{"formula": "Mg2GeSiN4", "sg": "Pc", "case": "+2.25% uniaxial strain along [100]", "xc": "LDA", "lattice parameter a [Å]": 5.163, "cell parameter along the b axis [Å]": 5.339, "unit-cell parameter c [Å]": 8.247, "D_calc [g cm⁻³]": 3.839, "average nearest-neighbor distance ⟨dNN⟩ [Å]": 1.839, "min. N–1NN distance [Å]": 1.742}
{"formula": "ZrNbRu2Si2", "sg": "Pm", "case": "-1% uniaxial strain along [100]", "xc": "PBE", "lattice parameter a [Å]": 6.539, "cell parameter along the b axis [Å]": 3.759, "unit-cell parameter c [Å]": 11.28, "D_calc [g cm⁻³]": 7.952, "average nearest-neighbor distance ⟨dNN⟩ [Å]": 2.545, "min. Nb–1NN distance [Å]": 2.674}
{"formula": "ordered Sr₀.₅Ca₀.₅Ni₂As₂", "sg": "C2/m", "case": "+2% uniaxial strain along [100]", "xc": "PBEsol", "lattice parameter a [Å]": 10.97, "cell parameter along the b axis [Å]": 4.062, "unit-cell parameter c [Å]": 8.145, "D_calc [g cm⁻³]": 6.561, "average nearest-neighbor distance ⟨dNN⟩ [Å]": 2.498, "min. As–1NN distance [Å]": 2.323}
{"formula": "kesterite-type Cu₂ZnSnS₄", "xc": "PBE", "lattice parameter a [Å]": 5.475, "unit-cell parameter c [Å]": 10.94, "D_calc [g cm⁻³]": 4.449, "average nearest-neighbor distance ⟨dNN⟩ [Å]": 2.348, "experiment": "a = 5.427 Å (tetragonal), density 4.49 g/cm³ (tetragonal)"}